Simulation summary

[vdW-DF-cx] Pt2SSe5Te2Zr2 [Pm, #6] (remark: doubtful: it includes the strain energy of another functional's geometry): ΔE_f = -0.8 eV per atom
[r2SCAN+rVV10] nickel tin selenide (Ni6SnSe2) [I4mm, #107], (100) face, 3.6 Å film: density of electronic states g(E) within roughly 0.2 eV on either side of the Fermi level = 1.119 states/eV per atom
[PET-OMat-S (machine-learned potential)] AgCdGeLiSe3Te [P1, #1]: mixing enthalpy with respect to Cm Li2CdGeSe3Te and Cm Ag2CdGeSe3Te = -0.468 meV per atom
[TASK] zinc gallium selenide (Zn3Ga2Se6) [R3, #146], V_Ga^0 (site 1 of 2), 44-atom cell (remark: doubtful: the moment doesn't fit the electron count, so bands are partly filled on this k-mesh): total magnetization of the cell = 2.75 μB, largest on-site spin moment = 0.269 μB
[r2SCAN] Ba3Zn2Sn2 [C2/m], neutral Zn vacancy, 28-atom cell: average outward breathing displacement of the defect's nearest neighbours = 0.267 angstrom, maximum host-atom displacement Δr_max = 0.388 angstrom
[LDA] ordered CdS0.5Se0.5 (11-20) surface [P3m1, #156], 6.3 Å film: electron affinity = 4.3 eV
[r2SCAN] stannite Cu2HgSnSe4 [I-42m], Cr substituting for Cu, 1 in 8: lattice parameter a = 5.890 angstrom, cell length c = 11.56 angstrom, avg. dopant–NN distance (4 neighbors) = 2.534 angstrom, relative change in volume per atom = 1.490 %
[r2SCAN] TiNiAl2 [P3m1], Zn substituting for Ni, 1 in 9: density of electronic states g(E) within roughly 0.4 eV on either side of the Fermi level = 0.662 states/eV per atom